As measured, Cd2P2O7 (P-1) has a density of 4.965 g/cm³. Within DFT-PBE, cadmium pyrophosphate in C2/m, no. 12 is found to have a crystallographic density Dx of 4.629 g/cm^3, a mean distance to the closest neighbouring atom of 1.675 Å, a unit cell dimension a of 6.919 Å, a lattice parameter b of 9.045 Å, a c of 4.667 Å and a lattice angle β of the conventional cell of 101.6 °.

In experiments on Na2Se (Fm-3m), the density is 2.62 g/cm³ (298 K). Within DFT-PBE, sodium selenide in I4/mmm, no. 139 is found to have a crystallographic density Dx of 2.588 g/cm^3, a mean distance to the closest neighbouring atom of 2.964 Å and a mean Na–neighbor distance (4 nearest neighbors) of 2.964 Å.